{"compound": "orthorhombic Ni₃Cu₃Al₂", "space_group": "Pmmm", "method": "r2SCAN meta-GGA", "worst-axis resistivity scaling figure of merit ρ0 × λ [×10⁻¹⁶ Ω m²]": 19.9}
{"compound": "LaScCu3", "space_group": "Cmcm", "method": "r2SCAN meta-GGA", "worst-axis resistivity scaling figure of merit ρ0 × λ [×10⁻¹⁶ Ω m²]": 21.5}
{"compound": "tetragonal Cu₅Au₂Ga", "space_group": "I4/mmm", "method": "r2SCAN meta-GGA", "worst-axis resistivity scaling figure of merit ρ0 × λ [×10⁻¹⁶ Ω m²]": 9.37}
{"compound": "tetragonal AgGaAl₅", "space_group": "P4/mmm", "method": "r2SCAN meta-GGA", "worst-axis resistivity scaling figure of merit ρ0 × λ [×10⁻¹⁶ Ω m²]": 9.71}
{"compound": "TiPd9Zn2", "space_group": "P4/mmm", "method": "r2SCAN meta-GGA", "worst-axis resistivity scaling figure of merit ρ0 × λ [×10⁻¹⁶ Ω m²]": 17.7}
{"compound": "GdY3Ni4", "space_group": "Pm", "method": "r2SCAN meta-GGA", "worst-axis resistivity scaling figure of merit ρ0 × λ [×10⁻¹⁶ Ω m²]": 24.8, "transport spin polarisation [%]": 1}
{"compound": "tetragonal Nb₆VMo", "space_group": "I4/mmm", "method": "r2SCAN meta-GGA", "worst-axis resistivity scaling figure of merit ρ0 × λ [×10⁻¹⁶ Ω m²]": 8.53, "transport spin polarisation [%]": 16}
{"compound": "rhombohedral Cs₂AlU₃O₁₂", "space_group": "R3̄m", "method": "r2SCAN meta-GGA", "worst-axis resistivity scaling figure of merit ρ0 × λ [×10⁻¹⁶ Ω m²]": 81.7}
{"compound": "Sc2HfPt2", "space_group": "P4/mbm", "method": "r2SCAN meta-GGA", "worst-axis resistivity scaling figure of merit ρ0 × λ [×10⁻¹⁶ Ω m²]": 18.9}
{"compound": "tetragonal Ca₂Au₂Sn", "space_group": "P4/mbm", "method": "r2SCAN meta-GGA", "worst-axis resistivity scaling figure of merit ρ0 × λ [×10⁻¹⁶ Ω m²]": 22.9}
{"compound": "orthorhombic ScMoAl₂", "space_group": "Immm", "method": "r2SCAN meta-GGA", "worst-axis resistivity scaling figure of merit ρ0 × λ [×10⁻¹⁶ Ω m²]": 23.2}
{"compound": "tetragonal V₂MoPd₉", "space_group": "P4/mmm", "method": "r2SCAN meta-GGA", "worst-axis resistivity scaling figure of merit ρ0 × λ [×10⁻¹⁶ Ω m²]": 16.7}
{"compound": "tetragonal Sr₂Mg₃AgSn₄", "space_group": "P4̄m2", "method": "r2SCAN meta-GGA", "worst-axis resistivity scaling figure of merit ρ0 × λ [×10⁻¹⁶ Ω m²]": 128}
{"compound": "monoclinic Li₃PaPu₂Te₆", "space_group": "C2/m", "method": "r2SCAN+rVV10", "worst-axis resistivity scaling figure of merit ρ0 × λ [×10⁻¹⁶ Ω m²]": 227, "transport spin polarisation [%]": 100}
{"compound": "rhombohedral LaRh₂Bi", "space_group": "R3̄m", "method": "r2SCAN meta-GGA", "worst-axis resistivity scaling figure of merit ρ0 × λ [×10⁻¹⁶ Ω m²]": 32.5}
{"compound": "tetragonal Y₇Sn₃C₂", "space_group": "I4/mmm", "method": "r2SCAN meta-GGA", "worst-axis resistivity scaling figure of merit ρ0 × λ [×10⁻¹⁶ Ω m²]": 64.5}
{"compound": "tetragonal La₂HfIn₉", "space_group": "P4/mmm", "method": "r2SCAN meta-GGA", "worst-axis resistivity scaling figure of merit ρ0 × λ [×10⁻¹⁶ Ω m²]": 24.0}
{"compound": "tetragonal Y₂MgCoC", "space_group": "P4/mmm", "method": "r2SCAN meta-GGA", "worst-axis resistivity scaling figure of merit ρ0 × λ [×10⁻¹⁶ Ω m²]": 27.4}
{"compound": "hexagonal Hf₅ZnSb₃", "space_group": "P6₃/mcm", "method": "r2SCAN meta-GGA", "worst-axis resistivity scaling figure of merit ρ0 × λ [×10⁻¹⁶ Ω m²]": 27.7}
{"compound": "rhombohedral BaY₃(BO₃)₄", "space_group": "R32", "method": "r2SCAN meta-GGA", "worst-axis resistivity scaling figure of merit ρ0 × λ [×10⁻¹⁶ Ω m²]": 99.9, "transport spin polarisation [%]": -100}
{"compound": "tetragonal MnNi₅S", "space_group": "P4/mmm", "method": "r2SCAN meta-GGA", "worst-axis resistivity scaling figure of merit ρ0 × λ [×10⁻¹⁶ Ω m²]": 34.2}
{"compound": "rhombohedral Ba₃Pt₂O₉", "space_group": "R3̄c", "method": "r2SCAN meta-GGA", "worst-axis resistivity scaling figure of merit ρ0 × λ [×10⁻¹⁶ Ω m²]": 286, "transport spin polarisation [%]": -100}
{"compound": "orthorhombic SrAgGa", "space_group": "Pnma", "method": "r2SCAN meta-GGA", "worst-axis resistivity scaling figure of merit ρ0 × λ [×10⁻¹⁶ Ω m²]": 27.7}
{"compound": "triclinic Ti₁₃S₂₄", "space_group": "P1̄", "method": "r2SCAN meta-GGA", "worst-axis resistivity scaling figure of merit ρ0 × λ [×10⁻¹⁶ Ω m²]": 162}